According to DFT-PBEsol, Cr2MoO9 (space group P-3m1, No. 164) has an E_f of -1.54 eV atom⁻¹.
According to MACE-MPA-0 (machine-learned potential), ordered Hf1.5Zr1.5N2O3 (space group Cm, No. 8) has an E_f of -2.79 eV atom⁻¹.
According to DFT-PBEsol, Mg6S4SeTe (space group P3m1, No. 156) has an E_f of -1.26 eV atom⁻¹.
At the DFT-PBE level, Ga2Se3 (gallium sesquiselenide) (space group P6122, No. 178) (remark: doubtful: it includes the strain energy of another functional's geometry) shows an E_f of -0.55 eV atom⁻¹. In experiments on Ga2Se3 (phase not stated), the formation enthalpy is -406 kJ/mol.
At the DFT-PBE level, double perovskite MgBa2TeO6 shows an E_f of -2.30 eV atom⁻¹.
According to PBE+U, VBi2FeO6 (space group C2/c, No. 15) has an E_f of -1.87 eV atom⁻¹.
According to DFT-r2SCAN, La2ScAlO6 (space group I4/m) has an E_f of -3.76 eV atom⁻¹.
According to DFT (LDA), beta′-AgZn (space group Pm-3m) has an E_f of -0.07 eV atom⁻¹. In experiments on it, the formation enthalpy is -6.27 kJ/mol (β-brass (B2), 298 K).